{"formula": "K2LiAsI6", "sg": "R-3", "xc": "r2SCAN+rVV10", "average Bader charge of K [e]": 0.86, "average Bader charge of Li [e]": 0.91, "average Bader charge of As [e]": 0.69, "average Bader charge of I [e]": -0.55}
{"formula": "orthorhombic NiScAlO4", "sg": "Imma", "xc": "r2SCAN+U", "hole effective mass along the a axis [m_0]": 0.75, "hole effective mass along the b axis [m_0]": 4.6}
{"formula": "orthorhombic manganese(II) carbonate", "sg": "Pnma", "xc": "r2SCAN+U", "ΔE to next VB (same spin) [eV]": 0.08}
{"formula": "monoclinic Sr2Ti6O13", "sg": "C2/m", "xc": "r2SCAN+U", "average electron effective mass [m_0]": 7.50}
{"formula": "tetragonal Pt7GaGe2", "sg": "I4/mmm", "xc": "r2SCAN", "rigidity modulus [GPa]": 54.9, "Young's modulus (Y) [GPa]": 152, "Poisson's coefficient ν": 0.38, "ρ [g cm⁻³]": 16.5, "B [GPa]": 212, "universal elastic anisotropy index": 0.76}
{"formula": "orthorhombic CsRbAgCl4", "sg": "Cmcm", "xc": "r2SCAN+rVV10", "interband part of Im ε(ω) at a photon energy of 0.5 eV": 14, "interband part of Im ε(ω) at a photon energy of 0.75 eV": 5.1, "interband part of Im ε(ω) at a photon energy of 1 eV": 0.85, "interband part of Im ε(ω) at a photon energy of 1.25 eV": 0.39, "interband part of Im ε(ω) at a photon energy of 1.5 eV": 0.56, "interband part of Im ε(ω) at a photon energy of 2 eV": 0.71}
{"formula": "trigonal PbYIO6", "sg": "P-31c", "xc": "r2SCAN", "rate of change of the band gap with pressure [meV/GPa]": -20.5, "calculated band-gap deformation potential dE_g/d ln V [eV]": 1.51, "calculated volume deformation potential of the minimum direct band gap [eV]": 1.51, "B [GPa]": 73.4}
{"formula": "orthorhombic Ti3NbMn4", "sg": "Pmmm", "xc": "r2SCAN", "remark": "metallic, and in good metals electrons carry most of the heat", "bulk-to-shear modulus ratio": 1.91, "P-wave velocity VP [km/s]": 5.55, "shear-wave speed cs [km/s]": 3.08, "average sound velocity [km/s]": 3.43, "Debye temperature TD [K]": 427, "minimum phonon thermal conductivity [W/m-K]": 1.1}
{"formula": "tetragonal Ba2ZnS2F2", "sg": "P-4m2", "xc": "r2SCAN", "electron effective mass for density of states calculations [m_0]": 0.42, "Nc at 300 K [per cm³]": 6.9e+18, "CB1–CB2 separation [eV]": 0.60, "mh [m_0]": 1.9, "mdh* [m_0]": 5.3, "effective valence band density of states (300 K) [per cm³]": 3e+20}
{"formula": "CuAgIn", "sg": "Pnma", "xc": "r2SCAN", "ħω_p [eV]": 7.03, "Fermi velocity vF (rms) [×10⁵ m/s]": 11.9, "ρλ [×10⁻¹⁶ Ω m²]": 12.3, "lowest free-carrier plasma energy [eV]": 6.38, "maximum plasma frequency [eV]": 7.34, "resistivity × MFP along the best axis [×10⁻¹⁶ Ω m²]": 11.4}
{"formula": "MgZrPdCu", "sg": "F-43m", "xc": "r2SCAN", "volume-normalised absorption cross-section of a small spherical particle in water over 400–700 nm [μm²/μm³]": 21, "volume-normalised absorption cross-section of a small spherical particle in water over 700–1350 nm [μm²/μm³]": 8.5}
{"formula": "BaPrMn2O6", "sg": "P4/mmm", "xc": "r2SCAN+U", "O 2p PDOS per atom integrated over occupied states": 5.1, "centre of gravity of the occupied O 2p states with respect to the Fermi energy [eV]": -3.29}
{"formula": "tetragonal TbIr2Ge2", "sg": "P4/nmm", "xc": "r2SCAN", "interband part of Im ε(ω) at a photon energy of 0.5 eV": 41, "interband part of Im ε(ω) at a photon energy of 0.75 eV": 29, "interband part of Im ε(ω) at a photon energy of 1 eV": 39, "interband part of Im ε(ω) at a photon energy of 1.25 eV": 30, "interband part of Im ε(ω) at a photon energy of 1.5 eV": 22, "interband part of Im ε(ω) at a photon energy of 2 eV": 16}
{"formula": "tetragonal Ni6AlSb", "sg": "P4/mmm", "xc": "r2SCAN", "Fermi-level density of states g(EF) in the presence of SOC [per eV per atom]": 0.62}
{"formula": "triclinic Na2Pd(SO4)2", "sg": "P-1", "xc": "r2SCAN", "E_f [eV/atom]": -1.59}
{"formula": "orthorhombic EuY2TaO7", "sg": "Cmcm", "xc": "HSE06", "calculated energy gap [eV]": 3.15}
{"formula": "orthorhombic SrSn4", "sg": "Cmcm", "xc": "r2SCAN", "reflectivity at 450 nm [%]": 71, "reflectivity at 550 nm [%]": 75, "reflectivity at 633 nm [%]": 77, "reflectivity at 650 nm [%]": 77}
{"formula": "trigonal KPbMn2Br8", "sg": "P-3", "xc": "r2SCAN+U+rVV10", "saturation magnetisation μ_0M_s [T]": 0.27, "degree of spin polarisation at the Fermi energy [%]": 100}
{"formula": "tetragonal Ba2MgCu3Sb4", "sg": "P-4m2", "xc": "r2SCAN+rVV10", "Fermi-level density of states g(EF) in the presence of SOC [per eV per atom]": 0.10}
{"formula": "trigonal BaMgAg2In2", "sg": "P-3m1", "xc": "r2SCAN", "CIE L*": 76, "a* (CIELAB colour)": 3, "CIELAB yellow-blue coordinate b*": -8, "C* (CIELAB color)": 9}
{"formula": "orthorhombic ordered Ba1.5Sr1.5Ga2", "sg": "Amm2", "xc": "r2SCAN", "Ga–Ga nearest-neighbor distance [Å]": 2.49, "Sr–Ga nearest-neighbor distance [Å]": 3.45, "Ba–Ga nearest-neighbor distance [Å]": 3.46}
{"formula": "monoclinic Sc6Sn2BiTe3", "sg": "C2/m", "xc": "r2SCAN+rVV10", "reflectivity at 450 nm [%]": 39, "reflectivity at 550 nm [%]": 41, "reflectivity at 633 nm [%]": 42, "reflectivity at 650 nm [%]": 42}
{"formula": "ZrMoC2", "sg": "R-3m", "xc": "r2SCAN", "volume-normalised absorption cross-section of a small spherical particle in water over 400–700 nm [μm²/μm³]": 15, "volume-normalised absorption cross-section of a small spherical particle in water over 700–1350 nm [μm²/μm³]": 4.4}
{"formula": "HfNiCuIn", "sg": "F-43m", "xc": "r2SCAN", "In 5s PDOS per atom integrated over occupied states": 1.1, "centre of gravity of the occupied In 5s states with respect to the Fermi energy [eV]": -6.85, "In 5p PDOS per atom integrated over occupied states": 2.7, "centre of gravity of the occupied In 5p states with respect to the Fermi energy [eV]": -3.31}